First-principles data

We ran rev-vdW-DF2 on an ordered monolayer of the sulfonic acid C12H26O3S (R-SO3H → RSO3* + H*, R = dodecyl, H* on a surface anion) on clean β-Ga2O3(010) slab (1.46 molecules/nm², 1 per cell) and found that its number of gauche bonds in the tails is 0 per cell, its mean number of bonds to the surface is 2 per molecule and its mean bond length from the molecule's O to the surface's Ga is 1.95 Å.
When an ordered monolayer of the sulfonic acid C12H26O3S (R-SO3H → RSO3* + ½ H2, R = dodecyl) on clean platinum (111) surface (4.28 molecules/nm², 2 per cell) is calculated with rev-vdW-DF2 (remark: includes a rearrangement of the surface), the number of gauche bonds in the tails is 0 per cell, the mean number of bonds to the surface is 3 per molecule and the mean bond length from the molecule's O to the surface's Pt is 2.30 Å.
When an ordered monolayer of the aminosilane C8H21NSi (O-H* + R-SiMe2(NMe2) → O-SiMe2R* + HNMe2, R = butyl) on 4H-SiC(0001), with one OH on each top Si atom (2.04 molecules per nm², 1 per cell) is calculated with rev-vdW-DF2 (remark: on the hexagonally stacked one of this polytype's two terraces), the number of gauche bonds in the tails is 0 per cell, the mean number of bonds to the surface is 1 per molecule and the bond length from the molecule's Si to the surface's O is 1.68 Å.
When an ordered monolayer of the alkyne C10H18 (R-C≡CH → RCC* + ½ H2, R = octyl) on clean silver (111) surface (5.56 molecules/nm², 2 per cell) is calculated with rev-vdW-DF2, the number of gauche bonds in the tails is 0 per cell, the mean number of bonds to the surface is 3 per molecule and the mean bond length from the molecule's C to the surface's Ag is 2.28 Å.
We ran rev-vdW-DF2 on an ordered monolayer of the thiol C18H38S (R-SH → RS* + ½ H2, R = octadecyl) on pristine RuAl(110) (3.99 molecules/nm², 1 per cell) (remark: r2SCAN+rVV10's magnetism here may be an artefact) and found that its number of gauche bonds in the tails is 0 per cell, its mean number of bonds to the surface is 2 per molecule and its mean bond length from the molecule's S to the surface's Ru is 2.33 Å.
We ran rev-vdW-DF2 on an ordered monolayer of the phosphonic acid C18H39O3P (R-PO(OH)2 → RPO3H* + ½ H2, R = octadecyl) on clean rhodium (111) surface (4.6 molecules/nm², 2 per cell) and found that its number of gauche bonds in the tails is 0 per cell, its mean number of bonds to the surface is 2 per molecule and its mean bond length from the molecule's O to the surface's Rh is 2.13 Å.
When an ordered monolayer of the thiol C8H18S (R-SH → RS* + ½ H2, R = octyl) on bare β-Mo2N(001) (3.69 molecules per nm², 2 per cell) is calculated with rev-vdW-DF2 (remark: r2SCAN+rVV10's magnetism here may be an artefact), the number of gauche bonds in the tails is 0 per cell, the mean number of bonds to the surface is 3 per molecule and the mean bond length from the molecule's S to the surface's Mo is 2.56 Å.
We ran rev-vdW-DF2 on an ordered monolayer of the phosphonic acid C6H6F9O3P (R-PO(OH)2 → RPO3H* + ½ H2, R = 1H,1H,2H,2H-perfluorohexyl) on clean ruthenium (0001) surface (2.27 molecules/nm², 1 per cell) and found that its number of gauche bonds in the tails is 0 per cell, its mean number of bonds to the surface is 3 per molecule and its mean bond length from the molecule's O to the surface's Ru is 2.22 Å.
We ran rev-vdW-DF2 on an ordered monolayer of the alkyne C6H10 (R-C≡CH → RCC* + ½ H2, R = butyl) on clean gold (111) surface (3.92 molecules/nm², 2 per cell) (remark: without the herringbone reconstruction) and found that its number of gauche bonds in the tails is 0 per cell, its mean number of bonds to the surface is 3 per molecule and its mean bond length from the molecule's C to the surface's Au is 2.23 Å.
We ran rev-vdW-DF2 on an ordered monolayer of the carboxylic acid C19H38O2 (R-COOH → RCOO* + ½ H2, R = octadecyl) on clean copper (110) surface (4.46 molecules/nm², 2 per cell) and found that its number of gauche bonds in the tails is 0 per cell, its mean number of bonds to the surface is 2 per molecule and its mean bond length from the molecule's O to the surface's Cu is 1.94 Å.
When an ordered monolayer of the thiol C11H24S (R-SH → RS* + ½ H2, R = undecyl) on clean iridium (111) surface (3.93 molecules/nm², 1 per cell) is calculated with rev-vdW-DF2, the number of gauche bonds in the tails is 0 per cell, the mean number of bonds to the surface is 2 per molecule and the mean bond length from the molecule's S to the surface's Ir is 2.34 Å.
When an ordered monolayer of the thiol C4H10S (R-SH → RS* + ½ H2, R = butyl) on bare θ-TaN(0001), ending in Ta (5.38 molecules/nm², 2 per cell) is calculated with rev-vdW-DF2, the number of gauche bonds in the tails is 0 per cell, the mean number of bonds to the surface is 3 per molecule and the mean bond length from the molecule's S to the surface's Ta is 2.52 Å.